Calculated properties

r²SCAN predicts that an SnS-type monolayer of SnS (at +2% biaxial strain, relaxed from a polar start) (remark: not checked against measurements) has an armchair 2D stress σac (positive = tensile) of 0.53 N/m and a zigzag-direction 2D stress (positive in tension) of 1.02 N/m.